{"compound": "initially bare tetragonal SrTiO3(001), SrO-ended, after adsorbing 9.9 HBr per nm²", "system": "1.21 nm² cell", "method": "r2SCAN+rVV10", "remark": "a lower structure may exist; a rebuilt layer, which a real surface needn't reach; from a provisional projection", "initial-state average ICOHP of the back bonds to O left unbroken, for surface Sr that gains 3 added Br neighbors [eV]": -0.69, "avg. ICOHP (Sr–O back bonds, intact), after modification, surface Sr bound to 3 added Br [eV]": -0.65}
{"compound": "initially bare rutile SnO2(110) surface at HBr coverage of 4.7 nm⁻²", "system": "cell area 1.29 nm²", "method": "r2SCAN+rVV10", "remark": "from a provisional projection; sensitive to the slab's thickness", "initial-state average ICOHP of the back bonds to O left unbroken, for surface Sn that gains 1 added Br neighbors [eV]": -5.00, "avg. ICOHP (Sn–O back bonds, intact), after modification, surface Sn bound to 1 added Br [eV]": -4.51}
{"compound": "initially bare rutile GeO2(110), after replacing 0.9 O per nm² by S", "system": "cell area 1.07 nm²", "method": "r2SCAN+rVV10", "remark": "from a provisional projection; sensitive to the slab's thickness", "initial-state average ICOHP of the back bonds to O left unbroken, for surface Ge that gains 1 added S neighbors [eV]": -5.20, "avg. ICOHP (Ge–O back bonds, intact), after modification, surface Ge bound to 1 added S [eV]": -5.10}
{"compound": "reorganized amorphous Ta2O5 surface with OH termination after HCl adsorption to a coverage of 6.3 nm⁻²", "system": "cell area 1.27 nm²", "method": "r2SCAN+rVV10", "remark": "a rebuilt layer, which a real surface needn't reach; from a provisional projection; one patch of a glass that a learned potential made; the starting surface has a lower form", "initial-state average ICOHP of the back bonds to O left unbroken, for surface Ta that gains 1 added Cl neighbors [eV]": -6.74, "avg. ICOHP (Ta–O back bonds, intact), after modification, surface Ta bound to 1 added Cl [eV]": -6.33}
{"compound": "initially bare MgO(100) after substitution of 0.7 O/nm² by S", "system": "cell area 1.41 nm²", "method": "r2SCAN+rVV10", "remark": "from a provisional projection", "initial-state average ICOHP of the back bonds to O left unbroken, for surface Mg that gains 1 added S neighbors [eV]": -1.36, "avg. ICOHP (Mg–O back bonds, intact), after modification, surface Mg bound to 1 added S [eV]": -1.32}
{"compound": "(0001) face of hexagonal La2O3, initially bare, after each of 1.7 O per nm² is replaced by 2 F", "system": "cell area 1.20 nm²", "method": "r2SCAN+rVV10", "remark": "from a provisional projection", "initial-state average ICOHP of the back bonds to O left unbroken, for surface La that gains 1 added F neighbors [eV]": -3.28, "avg. ICOHP (La–O back bonds, intact), after modification, surface La bound to 1 added F [eV]": -3.42}
{"compound": "initially bare bixbyite Y2O3(111), after adsorbing 1.5 HBr per nm²", "system": "1.94 nm² cell", "method": "r2SCAN+rVV10", "remark": "from a provisional projection", "initial-state average ICOHP of the back bonds to O left unbroken, for surface Y that gains 1 added Br neighbors [eV]": -4.04, "avg. ICOHP (Y–O back bonds, intact), after modification, surface Y bound to 1 added Br [eV]": -3.73}